Q: What does DFT-PBEsol give for Ru2PtIn (I4/mmm)?
A: The in-plane ρλ product is 8.514 10⁻¹⁶ Ω m², the c-axis resistivity scaling figure of merit (ρ$_{0λ}$) is 11.46 10⁻¹⁶ Ω m², the Poisson's ratio (Hill) is 0.317, the longitudinal acoustic velocity (polycrystalline average) is 5.174 km/s, the speed of sound (shear waves, polycrystal) is 2.678 km/s and the θ$_D$ from the mean sound velocity is 360.9 K.

Task: estimate the PET-OMat-S (machine-learned potential) result for cubic MnHfF$_6$ (Fm$\bar{3}$m) (remark: without LO-TO splitting).
Answer: maximum zone-center phonon frequency (no LO-TO splitting) 637 cm^-1

Q: What does HSE12s give for orthorhombic Li$_4$CuNCl$_2$ (Immm)?
A: The volume per atom is 15.5 A^3/atom.

Q: What does DFT-PBEsol give for orthorhombic LaSc$_2$In$_2$N$_5$ (Imm2) (on the lattice of YSc2In2N5)?
A: The theoretical lowest direct bandgap is 0.801 eV.

Q: What does DFT-PBEsol give for monoclinic PdPt$_5$ (C2/m) (remark: without LO-TO splitting)?
A: The maximum zone-center phonon frequency (no LO-TO splitting) is 210 cm^-1.

Q: What does DFT (r2SCAN) give for tetragonal Pt$_2$AuCu (P4/mmm) (on the lattice of Ni2AuCu)?
A: The density of states N(E) averaged over approximately E$_F$ ± 0.2 eV is 0.683 states/eV per atom and the average electron speed at the Fermi level is 5.268 10⁵ m/s.

Q: What does r2SCAN+D3(BJ) give for tetragonal SrAgSi (I$\bar{4}$m2)?
A: The density of states N(E) averaged over approximately E$_F$ ± 0.2 eV is 0.593 states/eV per atom.

Q: What does DFT-PBEsol give for trigonal Rb2AgIrCl6 (P-3m1)?
A: The static ε$_r$ is 6.9.